DFT results

- AgIn3P2Te2 [P-4m2], self-trapped electron: r2SCAN+rVV10 (remark: no self-trapped carrier was found) polaron self-trapping energy 0.00 eV
- Cd4Te3Se [P-43m], self-trapped electron: r2SCAN+rVV10 (remark: no self-trapped carrier was found) polaron self-trapping energy 0.00 eV
- B1 aluminium nitride, self-trapped hole (STH): DFT-r2SCAN (remark: no self-trapped carrier was found) polaron self-trapping energy 0.00 eV
- Li2Mg2P3O9N [P213], self-trapped hole (STH): DFT-r2SCAN polaron self-trapping energy 1.02 eV, trap level above the valence band edge 2.50 eV, energy cost of the lattice distortion 1.48 eV